We ran r2SCAN+rVV10 on AgSc(SO4)2 [C2/m] and found that its net magnetic moment is 0.00 μB per atom.

We ran r2SCAN+D4 on AcHO [P42/mmc] and found that its net magnetic moment is 0.00 μB per atom.

When BaCu4As2 [Cmmm] is calculated with r2SCAN+rVV10, the net magnetic moment is 0.00 μB per atom.

We ran DFT (PBE) on YAuSi [P63/mmc] and found that its net magnetic moment is 0.00 μB per atom.

When K3BP2 [C2/c] is calculated with r2SCAN meta-GGA, the net magnetic moment is 0.00 μB per atom.

We ran rev-vdW-DF2 on ThSbTe [P4/nmm] and found that its net magnetic moment is 0.00 μB per atom.

We ran r2SCAN+rVV10 on CsBCl4 [I41/amd] and found that its net magnetic moment is 0.00 μB per atom.

When ordered Na0.5Li0.5BaBi [P-6m2] is calculated with r2SCAN+rVV10, the net magnetic moment is 0.00 μB per atom.